Calculated properties

At the r²SCAN level, the (10-10) facet of Nb (niobium metal) [P6_3/mmc] (14.1 Å thick film) shows a surface energy per unit area of 2.26 J m⁻². As measured, Nb (Im-3m) has a mean surface energy of 2.1 J/m² (high temperature, printed temperature unit doubtful).
According to GGA-PBEsol, the (100) surface of LaSc2Ga2 [I4/mmm] (4.4 Å film) has a surface energy per unit area of 1.22 J m⁻².
According to HSE, an In2Y3La(110) slab [Pmc2_1] (4.7 Å thick film) (remark: doubtful: it includes the strain energy of another functional's geometry) has a surface energy per unit area of 1.10 J m⁻².
According to HSE12s, a PdLaGe2Si(100) slab [I4mm] (8.9 Å thick film) (remark: doubtful: it includes the strain energy of another functional's geometry) has a surface energy per unit area of 0.86 J m⁻².
According to r²SCAN+rVV10, the (110) surface of MnNiSn [F-43m] (4.1 Å film) has a surface energy per unit area of 1.53 J m⁻².
At the SOGGA level, the (100) surface of CaCuSn [P4/nmm] (11.1 Å film) (remark: doubtful: it includes the strain energy of another functional's geometry) shows a surface energy per unit area of 0.94 J m⁻².
At the r²SCAN+rVV10 level, an AuAgFr2Cl6(100) slab [I4/mmm] (14.5 Å thick film) (remark: doubtful: it includes the strain energy of another functional's geometry) shows a surface energy per unit area of 0.24 J m⁻².
At the MACE-MPA-0 (machine-learned potential) level, a Ga3PtSr3Ge2(10-10) slab [P-62m] (18.6 Å thick film) shows a surface energy per unit area of 0.63 J m⁻².
According to MS1, the (010) surface of Fe2Co2Al7 [C2/m] (7.4 Å film) (remark: doubtful: it includes the strain energy of another functional's geometry) has a surface energy per unit area of 2.08 J m⁻².
According to HSE, the (010) surface of Co5NiGa6 [Cmmm] (12.0 Å film) (remark: doubtful: it includes the strain energy of another functional's geometry) has a surface energy per unit area of 1.02 J m⁻².
According to r²SCAN, a SnCoHf2(010) slab [P2_1/m] (5.4 Å thick film) has a surface energy per unit area of 1.80 J m⁻².
According to PET-OMat-S (machine-learned potential), a WNb(111) slab [Fd-3m] (18.5 Å thick film) has a surface energy per unit area of 2.68 J m⁻².
According to HSE, the (0001) surface of Ir3Al4 [R-3m] (6.7 Å film) (remark: doubtful: it includes the strain energy of another functional's geometry) has a surface energy per unit area of 1.72 J m⁻².
At the r²SCAN level, an AlYSi(10-10) slab [P-62m] (12.1 Å thick film) shows a surface energy per unit area of 1.25 J m⁻².
According to LDA, a NiLaGe3(100) slab [I4mm] (6.6 Å thick film) (remark: doubtful: it includes the strain energy of another functional's geometry) has a surface energy per unit area of 1.12 J m⁻².
At the LDA level, an Al4Cu2Co(010) slab [Cm] (6.9 Å thick film) (remark: doubtful: it includes the strain energy of another functional's geometry) shows a surface energy per unit area of 1.78 J m⁻².